{"compound": "rupture of the Si–N linkage of Si(NHSiH3)2F–NHSiH3 (a molecular model of silicon nitride) on reaction with the F⁻ ion in water", "system": "associative attack at 1 molar etchant, with 3 more water molecules included explicitly", "method": "ωB97M-V/SMD//B3LYP-D4", "remark": "this method missed its lab check", "Gibbs energy of the third intermediate relative to the separated reactants (adduct, 25 °C) [kJ/mol]": 46.5, "Gibbs energy of the fourth intermediate relative to the separated reactants (adduct, 25 °C) [kJ/mol]": 43.3, "Gibbs energy of the fourth transition state relative to the separated reactants (Si-N breaks, 25 °C) [kJ/mol]": 44.1, "Gibbs energy of the product complex relative to the separated reactants (25 °C) [kJ/mol]": -22.6}
{"compound": "wet-chemical oxidation of the In-As bond in InAs (In(OH)2(H2O)-AsH2 cluster) by aqueous H2O2 containing H3O⁺", "system": "stepwise oxidation mechanism, with 3 additional explicit waters, etchant as a preformed complex at 1 M", "method": "r2SCAN-D4/SMD//B3LYP-D4", "remark": "this method missed its lab check; includes the metal's uptake of water; the metal may hold too few waters", "Gibbs energy of the third intermediate relative to the separated reactants (with the bond whole and a new group other than water on the metal after the oxidant has split, 25 °C) [kJ/mol]": -323.3, "Gibbs energy of the product complex relative to the separated reactants (25 °C) [kJ/mol]": -340.9}
{"compound": "Si–N bond scission by NH4⁺/HF2⁻ in water for the Si(NH2)3-N(SiH3)2 cluster model of silicon nitride", "system": "associative reaction path, 1 M etchant as a preformed complex, 3 added explicit waters", "method": "r2SCAN-D4/SMD//B3LYP-D4", "remark": "this method missed its lab check", "Gibbs energy of the third intermediate relative to the separated reactants (adduct, 25 °C) [kJ/mol]": -62.0, "Gibbs energy of the fourth transition state relative to the separated reactants (Si-N breaks and H transfer, 25 °C) [kJ/mol]": 15.3, "Gibbs energy of the product complex relative to the separated reactants (25 °C) [kJ/mol]": -80.0}
{"compound": "the aqueous cleavage of the Si-Si bond of Si(OSiH3)3-SiH3 (a cluster model of silicon under its native oxide) by water", "system": "3 further explicit waters, in pure water, associative path", "method": "PBE0-D3(BJ)/SMD//B3LYP-D4", "remark": "this method missed its lab check", "Gibbs energy of the third intermediate relative to the separated reactants (with the bond broken and a new group on the center, 25 °C) [kJ/mol]": 79.4, "Gibbs energy of the product complex relative to the separated reactants (25 °C) [kJ/mol]": -79.3}
{"compound": "Si–N bond cleavage in the silicon oxynitride cluster model Si(OSiH3)2(NH2)-NHSiH3 by HF together with H3O⁺ in aqueous solution", "system": "associative reaction path, 1 M etchant as a preformed complex, 3 added explicit waters", "method": "LC-ωPBE-D3(BJ)/SMD//B3LYP-D4", "remark": "this method missed its lab check", "Gibbs energy of the third intermediate relative to the separated reactants (adduct, 25 °C) [kJ/mol]": -75.4, "Gibbs energy of the fourth transition state relative to the separated reactants (Si-N breaks, 25 °C) [kJ/mol]": -38.8, "Gibbs energy of the product complex relative to the separated reactants (25 °C) [kJ/mol]": -97.4}
{"compound": "the aqueous cleavage of the Si-O bond of SiF3-OSi(OH)3 (a cluster model of SiO2) by water (helped by ethylenediamine)", "system": "3 further explicit waters, etchant at 1 mol/L, associative path", "method": "PBE0-D3(BJ)/SMD//B3LYP-D4", "remark": "this method missed its lab check", "Gibbs energy of the third intermediate relative to the separated reactants (adduct, 25 °C) [kJ/mol]": -48.7, "Gibbs energy of the fourth transition state relative to the separated reactants (Si-O breaks and H transfer, 25 °C) [kJ/mol]": -18.7, "Gibbs energy of the product complex relative to the separated reactants (25 °C) [kJ/mol]": -58.3}
{"compound": "In–As bond scission in aqueous In(OH)2(H2O)-AsH2, a molecular model of InAs, by H2O with the aid of NH3", "system": "extra explicit waters: 3, etchant: 1 M, path: new group binds to the metal first", "method": "r2SCAN-D4/SMD//B3LYP-D4", "remark": "this method missed its lab check; includes the metal's uptake of water; the metal may hold too few waters", "Gibbs energy of the third intermediate relative to the separated reactants (with the bond whole and no new group other than water on the metal, 25 °C) [kJ/mol]": 34.6, "Gibbs energy of the product complex relative to the separated reactants (25 °C) [kJ/mol]": 30.7}
{"compound": "Si–O bond scission in aqueous Si(OH)2F-OSi(OH)3, a molecular model of SiO2, by H2O with the aid of H2SO4", "system": "associative reaction path, 1 M etchant as a preformed complex, 3 added explicit waters", "method": "LC-ωPBE-D3(BJ)/SMD//B3LYP-D4", "remark": "this method missed its lab check", "Gibbs energy of the third intermediate relative to the separated reactants (adduct, 25 °C) [kJ/mol]": 54.7, "Gibbs energy of the fourth transition state relative to the separated reactants (Si-O breaks, 25 °C) [kJ/mol]": 58.8, "Gibbs energy of the product complex relative to the separated reactants (25 °C) [kJ/mol]": 32.7}
{"compound": "acidic Si–N hydrolysis (cluster: Si(NH2)3-N(CH3)SiH3, model for: SiCN, etchant: aq. H3O⁺)", "system": "associative attack at 1 molar etchant, with 3 more water molecules included explicitly", "method": "PBE0-D3(BJ)/SMD//B3LYP-D4", "remark": "this method missed its lab check", "Gibbs energy of the third intermediate relative to the separated reactants (adduct, 25 °C) [kJ/mol]": -79.6, "Gibbs energy of the fourth transition state relative to the separated reactants (Si-O forms and 2 H transfers, 25 °C) [kJ/mol]": -13.6, "Gibbs energy of the fourth intermediate relative to the separated reactants (adduct, 25 °C) [kJ/mol]": -86.7, "Gibbs energy of the fifth intermediate relative to the separated reactants (adduct, 25 °C) [kJ/mol]": -58.5, "Gibbs energy of the sixth transition state relative to the separated reactants (H transfer, 25 °C) [kJ/mol]": -57.4, "Gibbs energy of the sixth intermediate relative to the separated reactants (adduct, 25 °C) [kJ/mol]": -62.5}
{"compound": "Si–N bond rupture upon H3PO4 attack on the silicon nitride model compound Si(NH2)2F-N(SiH3)2 in aqueous media", "system": "associative attack at 1 molar etchant, with 3 more water molecules included explicitly", "method": "ωB97M-V/C-PCM//B3LYP-D4", "remark": "this method missed its lab check", "Gibbs energy of the third intermediate relative to the separated reactants (adduct, 25 °C) [kJ/mol]": -43.0, "Gibbs energy of the fourth intermediate relative to the separated reactants (adduct, 25 °C) [kJ/mol]": -70.8, "Gibbs energy of the fifth transition state relative to the separated reactants (2 H transfers, 25 °C) [kJ/mol]": -15.1, "Gibbs energy of the fifth intermediate relative to the separated reactants (adduct, 25 °C) [kJ/mol]": -54.6, "Gibbs energy of the sixth transition state relative to the separated reactants (Si-N breaks, 25 °C) [kJ/mol]": -34.3, "Gibbs energy of the product complex relative to the separated reactants (25 °C) [kJ/mol]": -73.2}
{"compound": "the aqueous cleavage of the Si-N bond of SiH(NH2)2-NHSiH3 (a cluster model of hydrogen-rich nitride or polysilazane) by H3PO4", "system": "3 further explicit waters, etchant at 1 mol/L, associative path", "method": "ωB97M-V/C-PCM//B3LYP-D4", "remark": "this method missed its lab check", "Gibbs energy of the third intermediate relative to the separated reactants (adduct, 25 °C) [kJ/mol]": -39.7, "Gibbs energy of the fourth intermediate relative to the separated reactants (adduct, 25 °C) [kJ/mol]": -75.1, "Gibbs energy of the fifth transition state relative to the separated reactants (Si-N breaks, 25 °C) [kJ/mol]": -45.1, "Gibbs energy of the product complex relative to the separated reactants (25 °C) [kJ/mol]": -87.2}
{"compound": "the aqueous cleavage of the Ti-O bond of Ti(OH)3-OTi(OH)3 (a cluster model of TiO2) by H2PO4⁻", "system": "3 further explicit waters, etchant at 1 mol/L, a path on which the metal first binds the new group", "method": "LC-ωPBE-D3(BJ)/SMD//B3LYP-D4", "remark": "this method missed its lab check; includes the metal's uptake of water; the metal may hold too few waters; forms with a further bridge, which can be much lower, were left out", "Gibbs energy of the third intermediate relative to the separated reactants (with the bond whole and a new group other than water on the metal, 25 °C) [kJ/mol]": -19.9, "Gibbs energy of the fourth transition state relative to the separated reactants (Ti-O breaks, 25 °C) [kJ/mol]": 4.3, "Gibbs energy of the fourth intermediate relative to the separated reactants (with the bond whole and a new group other than water on the metal, 25 °C) [kJ/mol]": 2.0, "Gibbs energy of the fifth transition state relative to the separated reactants (Ti-O breaks, 25 °C) [kJ/mol]": 5.3, "Gibbs energy of the product complex relative to the separated reactants (25 °C) [kJ/mol]": -3.6}
{"compound": "wet-etch step in which aqueous HF2⁻ breaks the Y-O bond of the Y2O3 cluster model YCl2(H2O)-OY(OH)2(H2O)", "system": "extra explicit waters: 3, etchant: 1 M, path: new group binds to the metal first", "method": "r2SCAN-D4/SMD//B3LYP-D4", "remark": "this method missed its lab check; includes the metal's uptake of water; the metal may hold too few waters; forms with a further bridge, which can be much lower, were left out", "Gibbs energy of the third intermediate relative to the separated reactants (with the bond whole and a new group other than water on the metal, 25 °C) [kJ/mol]": -133.6, "Gibbs energy of the fourth transition state relative to the separated reactants (Y-O breaks, 25 °C) [kJ/mol]": -119.2, "Gibbs energy of the product complex relative to the separated reactants (25 °C) [kJ/mol]": -124.7}
{"compound": "aqueous Si–Cl bond cleavage in SiCl3-Cl by H2O with the assistance of HF", "system": "associative attack at 1 molar etchant, with 3 more water molecules included explicitly", "method": "r2SCAN-D4/SMD//B3LYP-D4", "remark": "this method missed its lab check", "Gibbs energy of the third intermediate relative to the separated reactants (adduct, 25 °C) [kJ/mol]": 16.5, "Gibbs energy of the fourth transition state relative to the separated reactants (Si-Cl breaks, 25 °C) [kJ/mol]": 18.6, "Gibbs energy of the product complex relative to the separated reactants (25 °C) [kJ/mol]": -33.9}
{"compound": "the aqueous cleavage of the Si-O bond of Si(OH)2F-OSiH3 (a cluster model of SiO2) by NH3", "system": "3 further explicit waters, etchant at 1 mol/L, associative path", "method": "r2SCAN-D4/SMD//B3LYP-D4", "remark": "this method missed its lab check", "Gibbs energy of the third intermediate relative to the separated reactants (adduct, 25 °C) [kJ/mol]": 76.4, "Gibbs energy of the fourth transition state relative to the separated reactants (Si-O breaks, 25 °C) [kJ/mol]": 83.3, "Gibbs energy of the product complex relative to the separated reactants (25 °C) [kJ/mol]": 27.2}
{"compound": "wet-etch step in which HF and H3O⁺ in water jointly break the Si-O bond of the SiO2 cluster model SiF3-OSi(OH)3", "system": "associative reaction path, 1 M etchant as a preformed complex, 3 added explicit waters", "method": "r2SCAN-D4/SMD//B3LYP-D4", "remark": "this method missed its lab check", "Gibbs energy of the third intermediate relative to the separated reactants (adduct, 25 °C) [kJ/mol]": 20.8, "Gibbs energy of the fourth transition state relative to the separated reactants (Si-O breaks, 25 °C) [kJ/mol]": 39.2, "Gibbs energy of the product complex relative to the separated reactants (25 °C) [kJ/mol]": 21.6}
{"compound": "cleavage of the Y–O bond of Y(OH)2(H2O)–OSi(OH)3, a molecular model of yttrium silicate, by H2O2 in aqueous solution with retention of the O–O linkage", "system": "extra explicit waters: 3, etchant: 1 M, path: new group binds to the metal first", "method": "PBE0-D3(BJ)/SMD//B3LYP-D4", "remark": "this method missed its lab check; includes the metal's uptake of water; the metal may hold too few waters; forms with a further bridge, which can be much lower, were left out", "Gibbs energy of the third intermediate relative to the separated reactants (with the bond whole and a new group other than water on the metal, 25 °C) [kJ/mol]": -29.0, "Gibbs energy of the fourth transition state relative to the separated reactants (Y-O breaks, 25 °C) [kJ/mol]": -9.8, "Gibbs energy of the product complex relative to the separated reactants (25 °C) [kJ/mol]": -33.0}
{"compound": "rupture of the Ga–O linkage of Ga(OH)2(H2O)-OGa(OH)2(H2O) (a molecular model of Ga2O3) in water on attack by HO2⁻ (whose O–O linkage stays intact)", "system": "extra explicit waters: 3, etchant: 1 M, path: new group binds to the metal first", "method": "r2SCAN-D4/SMD//B3LYP-D4", "remark": "this method missed its lab check; includes the metal's uptake of water; the metal may hold too few waters; forms with a further bridge, which can be much lower, were left out", "Gibbs energy of the third intermediate relative to the separated reactants (with the bond whole and a new group other than water on the metal, 25 °C) [kJ/mol]": -59.2, "Gibbs energy of the fourth transition state relative to the separated reactants (Ga-O breaks, 25 °C) [kJ/mol]": -24.1, "Gibbs energy of the product complex relative to the separated reactants (25 °C) [kJ/mol]": -42.1}
{"compound": "Si–N bond rupture upon HF attack on the silicon nitride model compound Si(NH2)F2-N(SiH3)2 in aqueous media", "system": "associative attack at 1 molar etchant, with 3 more water molecules included explicitly", "method": "ωB97M-V/SMD//B3LYP-D4", "remark": "this method missed its lab check", "Gibbs energy of the third intermediate relative to the separated reactants (adduct, 25 °C) [kJ/mol]": -62.1, "Gibbs energy of the fourth transition state relative to the separated reactants (Si-N breaks, 25 °C) [kJ/mol]": -43.7, "Gibbs energy of the product complex relative to the separated reactants (25 °C) [kJ/mol]": -71.2}
{"compound": "Si–N bond-breaking reaction between NH2O⁻ and a cluster mimicking silicon nitride (Si(NH2)2F-NHSiH3) under aqueous conditions", "system": "associative attack at 1 molar etchant, with 3 more water molecules included explicitly", "method": "ωB97M-V/SMD//B3LYP-D4", "remark": "this method missed its lab check", "Gibbs energy of the third intermediate relative to the separated reactants (adduct, 25 °C) [kJ/mol]": 0.3, "Gibbs energy of the fourth transition state relative to the separated reactants (H transfer, 25 °C) [kJ/mol]": 27.9, "Gibbs energy of the fourth intermediate relative to the separated reactants (adduct, 25 °C) [kJ/mol]": 26.9, "Gibbs energy of the product complex relative to the separated reactants (25 °C) [kJ/mol]": -39.9}
{"compound": "aqueous cleavage of the Si-N bond of Si(SiH3)(NH2)2-NHSiH3 (a cluster model of silicon-rich nitride) by HF2⁻", "system": "associative attack at 1 molar etchant, with 3 more water molecules included explicitly", "method": "LC-ωPBE-D3(BJ)/SMD//B3LYP-D4", "remark": "this method missed its lab check", "Gibbs energy of the third intermediate relative to the separated reactants (adduct, 25 °C) [kJ/mol]": 29.0, "Gibbs energy of the fourth transition state relative to the separated reactants (H transfer, 25 °C) [kJ/mol]": 38.8, "Gibbs energy of the fourth intermediate relative to the separated reactants (adduct, 25 °C) [kJ/mol]": 41.4, "Gibbs energy of the fifth transition state relative to the separated reactants (Si-N breaks, 25 °C) [kJ/mol]": 49.1, "Gibbs energy of the product complex relative to the separated reactants (25 °C) [kJ/mol]": -37.7}
{"compound": "aqueous-phase Zr–O bond breaking by the HF2⁻ anion in zirconium silicate modeled by the Zr(OH)3-OSi(OH)3 cluster", "system": "extra explicit waters: 3, etchant: 1 M, path: new group binds to the metal first", "method": "r2SCAN-D4/SMD//B3LYP-D4", "remark": "this method missed its lab check; includes the metal's uptake of water; the metal may hold too few waters; forms with a further bridge, which can be much lower, were left out", "Gibbs energy of the third intermediate relative to the separated reactants (with the bond whole and a new group other than water on the metal, 25 °C) [kJ/mol]": -84.2, "Gibbs energy of the fourth transition state relative to the separated reactants (Zr-O breaks, 25 °C) [kJ/mol]": -64.7, "Gibbs energy of the product complex relative to the separated reactants (25 °C) [kJ/mol]": -89.0}
{"compound": "rupture of the Si–O linkage of Si(OH)F2-OSiH3 (a molecular model of SiO2) in water on attack by HO2⁻ (whose O–O linkage stays intact)", "system": "associative attack at 1 molar etchant, with 3 more water molecules included explicitly", "method": "r2SCAN-D4/SMD//B3LYP-D4", "remark": "this method missed its lab check", "Gibbs energy of the third intermediate relative to the separated reactants (adduct, 25 °C) [kJ/mol]": 13.0, "Gibbs energy of the fourth transition state relative to the separated reactants (Si-O breaks, 25 °C) [kJ/mol]": 14.3, "Gibbs energy of the product complex relative to the separated reactants (25 °C) [kJ/mol]": -29.3}
{"compound": "Si–N bond cleavage by H3PO4 together with H3O⁺ in the silicon nitride cluster model Si(NH2)3-NHSiH3 in aqueous solution", "system": "associative reaction path, 1 M etchant as a preformed complex, 3 added explicit waters", "method": "LC-ωPBE-D3(BJ)/SMD//B3LYP-D4", "remark": "this method missed its lab check", "Gibbs energy of the third intermediate relative to the separated reactants (adduct, 25 °C) [kJ/mol]": -141.9, "Gibbs energy of the fourth transition state relative to the separated reactants (2 H transfers, 25 °C) [kJ/mol]": -142.4, "Gibbs energy of the fourth intermediate relative to the separated reactants (adduct, 25 °C) [kJ/mol]": -154.2, "Gibbs energy of the fifth transition state relative to the separated reactants (H transfer, 25 °C) [kJ/mol]": -152.6, "Gibbs energy of the fifth intermediate relative to the separated reactants (adduct, 25 °C) [kJ/mol]": -172.2, "Gibbs energy of the sixth transition state relative to the separated reactants (Si-N breaks, 25 °C) [kJ/mol]": -121.2}